First-principles data

At the OFR2 level, Ca₄MgNbO₆ (No. 12) (remark: doubtful: it includes the strain energy of another functional's geometry) shows a formation energy of -2.6 eV/atom.

According to r²SCAN, Sr4Ir4Ga2SiGe (I4mm) has a formation energy of -0.7 eV/atom.

According to PBEsol, Co3Si2Ge (P-3m1) has a formation energy of -0.4 eV/atom.

At the r2SCAN+D3(BJ)-ATM level, Zn₂Cd₄S₅Se (No. 1) shows a formation energy of -0.9 eV/atom.

At the PBEsol level, CaPtGeSi₂ (No. 107) shows a formation energy of -0.7 eV/atom.

According to TM, a sheet of ScGeTe₃ (No. 11) (1 layer) (remark: doubtful: it includes the strain energy of another functional's geometry) has a formation energy of -0.6 eV/atom.

At the r2SCAN+SOC level, LaPdGa₂Si (No. 44) shows a formation energy of -0.8 eV/atom.

According to r²SCAN, Sc₃SbSe₂ (No. 15) has a formation energy of -1.6 eV/atom.